First-principles data

TaIr$_7$ (Fm$\bar{3}$m), V$_{\mathrm{Ir}}^{×}$ (next to 10 Ir and 2 Ta), 32-site supercell, μ_Ta at the Ta-rich limit; r2SCAN+SOC (remark: doubtful: it includes the strain energy of another functional's geometry); formation energy 1.89 eV
Nb$_5$Cr (Cmmm), Cr$_{\mathrm{Nb}}^{×}$ (site 3 of 3), 24-site supercell, μ_Cr at the Cr-rich limit; r2SCAN; formation energy 0.74 eV
Sr$_5$InGa$_5$ (P$\bar{6}$m2), Sr$_{\mathrm{i}}^{×}$, 33-site supercell, all Δμ = 0 relative to the elemental phases; LDA (remark: doubtful: it includes the strain energy of another functional's geometry); formation energy 1.64 eV
Nb5B2As (Fmmm), neutral H interstitial, 32-atom cell, from the pure elements; PET-OMat-S (machine-learned potential); formation energy -0.50 eV
La2Pd4GaAs3 (P-4m2), neutral B interstitial, 30-atom cell, from the pure elements; MS-PBEl (remark: doubtful: it includes the strain energy of another functional's geometry); formation energy 2.30 eV
Y$_{10}$Sn$_3$As$_3$ (P$\bar{6}$2m), Sn$_{\mathrm{As}}^{×}$, 32-site supercell, all Δμ = 0 relative to the elemental phases; r2SCAN+D3(BJ); formation energy 0.90 eV
LaNbO$_4$ (P2$_1$), V$_{\mathrm{O}}^{×}$ (site 1 of 4), 24-site supercell, all Δμ = 0 relative to the elemental phases; PBEsol; formation energy 5.53 eV
CrAl (P4/nmm), H$_{\mathrm{i}}^{×}$, 32-site supercell, μ_Al at the Al-rich limit; PBEsol; formation energy -0.08 eV
Mg$_6$CoNiO$_8$ (P4/mmm), V$_{\mathrm{O}}^{×}$ (next to 5 Mg and 1 Ni), 32-site supercell, all Δμ = 0 relative to the elemental phases; PBEsol (remark: doubtful); formation energy 5.07 eV
Sc$_2$S (P4/nmm), O$_{\mathrm{i}}^{×}$, 24-site supercell, μ_S at the S-rich limit; HSE06 (remark: doubtful: it includes the strain energy of another functional's geometry); formation energy -5.23 eV
Y$_2$Sc$_2$O (P4/mmm), Sc$_{\mathrm{Y}}^{×}$, 30-site supercell, all Δμ = 0 relative to the elemental phases; r2SCAN+rVV10; formation energy 0.31 eV
Rb$_2$KTeH (P4/mmm), K$_{\mathrm{i}}^{×}$, 40-site supercell, all Δμ = 0 relative to the elemental phases; PET-OMat-S (machine-learned potential); formation energy 1.63 eV
Cs$_2$SnCl$_4$Br$_2$ (I4/mmm), Cl$_{\mathrm{i}}^{×}$, 36-site supercell, all Δμ = 0 relative to the elemental phases; r2SCAN; formation energy 1.33 eV
Mg$_3$Y$_4$Ir (P4/mmm), V$_{\mathrm{Ir}}^{×}$, 32-site supercell, all Δμ = 0 relative to the elemental phases; r2SCAN+SOC (remark: doubtful: it includes the strain energy of another functional's geometry); formation energy 1.99 eV
Fe$_7$CoB$_4$ (Amm2), Co$_{\mathrm{B}}^{×}$, 36-site supercell, all Δμ = 0 relative to the elemental phases; PBEsol; formation energy 2.76 eV
TiTaAl$_4$ (I$\bar{4}$m2), V$_{\mathrm{Al}}^{×}$ (next to 8 Al and 4 Ta), 24-site supercell, all Δμ = 0 relative to the elemental phases; PBEsol; formation energy 1.72 eV
K$_4$RhO$_5$ (I4), V$_{\mathrm{O}}^{×}$ (site 1 of 2), 30-site supercell, all Δμ = 0 relative to the elemental phases; MACE-MPA-0+D3(BJ) (machine-learned potential); formation energy 1.04 eV
ScZrIrAg (F$\bar{4}$3m), Zr$_{\mathrm{Ag}}^{×}$, 32-site supercell, all Δμ = 0 relative to the elemental phases; r2SCAN+SOC (remark: doubtful: it includes the strain energy of another functional's geometry); formation energy 0.64 eV
In$_7$AlP$_6$As$_2$ (R3m), Al$_{\mathrm{In}}^{×}$ (site 7 of 7), 48-site supercell, all Δμ = 0 relative to the elemental phases; PET-OMat-S (machine-learned potential); formation energy -0.69 eV
Rh$_2$CoAl$_4$ (P4/mmm), V$_{\mathrm{Al}}^{×}$, 28-site supercell, all Δμ = 0 relative to the elemental phases; MACE-MPA-0 (machine-learned potential); formation energy 2.57 eV
Ca$_2$PdAu (P4/mmm), H$_{\mathrm{i}}^{×}$, 32-site supercell, all Δμ = 0 relative to the elemental phases; r2SCAN; formation energy -0.36 eV
Co$_3$NiAl$_4$ (P4/mmm), V$_{\mathrm{Ni}}^{×}$, 32-site supercell, all Δμ = 0 relative to the elemental phases; r2SCAN+rVV10 (remark: doubtful); formation energy 1.34 eV
Tl$_2$BiAsTe$_4$ (P2/m), V$_{\mathrm{Tl}}^{×}$ (site 1 of 2), 32-site supercell, all Δμ = 0 relative to the elemental phases; r2SCAN (remark: doubtful: the cell's symmetry or starting geometry may have kept it from a lower structure); formation energy 0.89 eV
In5GaP4Sb2 (P3m1), neutral In vacancy (site 3 of 5), 36-atom cell, from the pure elements; MACE-MPA-0 (machine-learned potential); formation energy 0.80 eV
Ga$_4$PAs$_3$ (P3m1), P$_{\mathrm{As}}^{×}$ (site 2 of 6), 48-site supercell, all Δμ = 0 relative to the elemental phases; PBEsol; formation energy -0.18 eV
Ga$_8$Te$_3$SeS$_4$ (P1), Se$_{\mathrm{i}}^{×}$, 32-site supercell, all Δμ = 0 relative to the elemental phases; PBEsol+D3(BJ) (remark: doubtful: it includes the strain energy of another functional's geometry); formation energy 0.93 eV
filled skutterudite NdRu4Sb12, neutral antimony-on-ruthenium antisite, 34-atom simulation cell, with respect to the elemental phases; HSE06 (remark: doubtful: it includes the strain energy of another functional's geometry); formation energy 5.71 eV
Zr$_2$Sn$_3$S$_3$Se$_7$ (Cm), V$_{\mathrm{S}}^{×}$ (next to 1 Sn and 2 Zr), 30-site supercell, all Δμ = 0 relative to the elemental phases; rVV10; formation energy 1.86 eV
La8PtAs3Te4 (R-3m), neutral As vacancy, 32-atom cell, from the pure elements; r2SCAN; formation energy 4.44 eV
Sn3Ge2 (C2), neutral Sn vacancy (site 6 of 6), 30-atom cell, Ge-rich; SCAN (remark: doubtful: it includes the strain energy of another functional's geometry); formation energy 2.18 eV
Bi$_2$InSb$_3$Te$_9$ (P3m1), F$_{\mathrm{i}}^{×}$, 45-site supercell, all Δμ = 0 relative to the elemental phases; LDA (remark: doubtful: it includes the strain energy of another functional's geometry); formation energy -2.62 eV
NiAgIn$_4$ (P4/mmm), Ni$_{\mathrm{In}}^{×}$, 24-site supercell, all Δμ = 0 relative to the elemental phases; PBEsol (remark: doubtful); formation energy 1.14 eV